{"compound": "AuHfPt", "space_group": "P4/mmm", "method": "DFT (r2SCAN)", "principal component of the electric field gradient at the platinum site [×10²¹ V/m²]": -20.3, "EFG asymmetry (Pt)": 0.00, "principal component of the electric field gradient at the gold site [×10²¹ V/m²]": -11.7, "EFG asymmetry (Au)": 0.00, "absolute value of eQV_zz/h at the gold nucleus [MHz]": 155, "highest zero-field quadrupole resonance frequency of the Au nuclei [MHz]": 77.5}
{"compound": "CoO₇P₂", "space_group": "P2₁", "method": "r2SCAN+U", "principal component of the electric field gradient at the cobalt site [×10²¹ V/m²]": -14.3, "EFG asymmetry (Co)": 0.13, "absolute value of eQV_zz/h at the cobalt nucleus [MHz]": 145, "highest zero-field quadrupole resonance frequency of the Co nuclei [MHz]": 31.1}